First-principles data

According to GGA-PBEsol, SnGe3 (R3m) has a density of states within about 0.4 eV of the Fermi energy of 0.090 states/eV per atom.

According to PBE0, In3GaSe3S (P3m1) has a computed largest Eg near the Fermi energy of 1.827 eV and a computed gap between the highest occupied and lowest unoccupied levels of 1.827 eV.

At the DFT-LDA level, a (10-10)-oriented surface of NiAs-type CrSb (10.1 Å thick) shows a surface energy γ of 1.40 J/m².

At the PBE0 level, Al_C in SiC2N4 (#224) (1 in every 8 substituted) shows a computed largest Eg near the Fermi energy of 4.050 eV, a computed gap between the highest occupied and lowest unoccupied levels of 0.000 eV, a cell spin magnetic moment of 1 μB and a maximum local spin moment of 0.211 μB.

According to HSE06@PBE, a (11-20)-oriented surface of ordered CdSe0.5Te0.5 (#156) (6.8 Å thick) has an EA of 3.78 eV.

At the MEAM (force field) level, a (1 1 0)-oriented surface of Fe5Co2 (#12) (11.5 Å thick) shows a surface energy γ of 2.42 J/m².

According to PET-OMAD-S (machine-learned potential), a two-dimensional structure of BN has a mean 2D Young's modulus of 260.9 N/m.

At the DFT-LDA level, a two-dimensional structure of ordered Sn0.5Ge0.5Se2 (#10) (1-layer slab) shows an EA of 5.80 eV.